Calculated properties

[LAK] AlB2-type ScB2, vanadium substituting for scandium, site fraction 1/8: density of states within about 0.4 eV of the Fermi level = 0.233 states/eV per atom
[PBEsol] ordered Mg0.5Hg0.5Se (No. 31), neutral missing selenium atom (next to 3 Hg and 1 Mg), 32-atom supercell, referenced to the pure elements: formation energy = 1.87 eV
[SevenNet-0 (machine-learned potential)] TaSe2 (P-6m2), V substituting for Ta (site 1 of 3), 1 in 12 (remark: doubtful: it includes the strain energy of another functional's geometry): substitution energy = 0.19 eV
[PBEsol] WO3 (P4/nmm), Te substituting for W, 1 in 8: substitution energy = 5.47 eV
[HSEsol] SnGeSe2Te2 (P1): onset of strong absorption (10 per μm) = 1.817 eV, reflectance at 589 nm = 41.44 %, refractive index at 589 nm = 4.297, extinction coefficient at 589 nm = 1.137, refractive index at 193 nm = 1.613, extinction coefficient at 193 nm = 2.172
[rev-vdW-DF2] (110)-oriented Cs2TaBr6 surface (No. 225), 11.3 Å thick film (remark: doubtful: it includes the strain energy of another functional's geometry): surface energy = 0.21 J/m2
[r2SCAN] LaZn2Ga (Pmma): volume = 20.4 Å³/atom
[SG4] (100)-oriented Pt8Al surface (No. 139), 4.1 Å thick film: density of states within about 0.2 eV of the Fermi level = 2.018 states/eV per atom
[PBEsol] La2GaTe (No. 166): formation energy = -0.99 eV/atom
[r2SCAN] Ti5CrC2N4 (No. 1), neutral missing titanium atom (site 1 of 5), supercell of 24 atoms: density of states within about 0.4 eV of the Fermi level = 0.214 states/eV per atom, spin polarisation near the Fermi level = 0.70 %, net spin moment of the cell = 4.769 μB, largest spin moment on one atom = 2.322 μB
[HSE03] Pt2NiAl3 (No. 115), gallium substituting for aluminum (site 1 of 3), site fraction 1/12: density of states within about 0.4 eV of the Fermi level = 0.392 states/eV per atom
[HSE06] ordered Cs0.2Rb0.8I (No. 71), tellurium substituting for iodine (site 1 of 3), site fraction 1/15: lattice constant a = 9.234 Å, lattice constant b = 26.64 Å, lattice constant c = 5.318 Å, mean distance from the doped site to its 6 nearest neighbours = 3.794 Å, change in volume per atom = 0.155 %
[LDA] Ag5Cu4 (I4/mmm), (101) surface, 11.3 Å film: work function = 4.71 eV
[r2SCAN] ordered Sn0.25Si1.25Ge0.5C (No. 6), neutral missing silicon atom (site 2 of 5), supercell of 24 atoms (remark: doubtful): density of states within about 0.4 eV of the Fermi level = 0.123 states/eV per atom
[HSE06] SrCaMgAsSb (Cmc21), (100) surface, 4.5 Å film: mean distance to the nearest neighbour = 2.787 Å, distance between the film's outermost nuclei = 2.449 Å, shortest distance between two atoms = 2.631 Å
[r2SCAN] PdAl3 (No. 62), tin substituting for aluminum (9-fold site), site fraction 1/24: substitution energy = 0.68 eV